DFT results

ωB97M-V/SMD//B3LYP-D4 gives the aqueous cleavage of the Ge-Ge bond of GeH2(GeH3)-GeH3 (a cluster model of germanium) by F⁻ (3 further explicit waters, etchant at 1 mol/L, direct path with no adduct) (remark: this method missed its lab check; ωB97M-V's barriers for Ge and SiGe are far above those from measured etch rates) a gas-phase ΔE_el part of the activation Gibbs energy at 25 °C of 35.5 kJ/mol, an implicit solvation term in ΔG‡ (25 °C) of 79.3 kJ/mol, a contribution of the zero-point energy change to the free energy of activation at 25 °C of -8.6 kJ/mol, a finite-temperature enthalpy correction to the Gibbs free energy barrier (without ZPVE) at 25 °C of 0.1 kJ/mol and an entropic barrier −TΔS‡ at 25 °C of 53.0 kJ/mol.